{"formula": "ordered PtS1.5Se0.5", "case": "tellurium-on-sulfur substitution (site 1 of 3) in a sheet, dopant: Te, 16.7%", "xc": "r²SCAN", "remark": "doubtful", "electron affinity [eV]": 4.23}